Simulation summary

Formula  Case  Theory  Remark  Energy above the wurtzite phase [meV per formula unit]
Zn/Ta co-doped rocksalt GaN with 8.33% Zn and 4.17% Ta on the cation sites  zero pressure, one Ga42Zn4Ta2N48 SQS  r²SCAN+rVV10  this method missed its lab check  788.1
vacancy-compensated layered hexagonal Al0.67Sc0.33N (buckling fixed at zero, 6.25 cation% Zn, 2.08% of N sites vacant)  zero pressure, one Al29Sc16Zn3N47 SQS  HSE06 on r²SCAN+rVV10 geometries  not checked against measurements  78.2
La-doped layered hexagonal Al0.75Sc0.25N (16.7% of cation sites, layers held flat)  zero pressure, one Al28Sc12La8N48 SQS  r²SCAN+rVV10  not checked against measurements  181.8
Y-doped rocksalt Al0.75Sc0.25N with 16.7% of the cation sites substituted  zero pressure, one Al28Sc12Y8N48 SQS  DFT (LDA)  the same calculation in r2SCAN+rVV10 missed its lab check  56.7
Ti-doped rocksalt Al0.67Sc0.33N with Ti on 6.25% of cation sites and charge-compensating cation vacancies on 2.08%  zero pressure, one Al28Sc16Ti3N48 SQS  DFT (LDA)  the same calculation in r2SCAN+rVV10 missed its lab check  -44.0
AlN, layered hexagonal, buckling suppressed by constraint, cation-site dopants Mg (12.5%) and Zr (12.5%)  zero pressure, one Al36Mg6Zr6N48 SQS  DFT (LDA)  not checked against measurements  78.7
Zn/Ta co-doped rocksalt AlN with 8.33% Zn and 4.17% Ta on the cation sites  zero pressure, one Al42Zn4Ta2N48 SQS  HSE06 on r²SCAN+rVV10 geometries  the same calculation in r2SCAN+rVV10 missed its lab check  327.3
zinc-blende AlN co-doped with 4.17% Ti on the cation sublattice and 4.17% C on the anion sublattice  zero pressure, one Al46Ti2C2N46 SQS  DFT (LDA)  not checked against measurements  47.1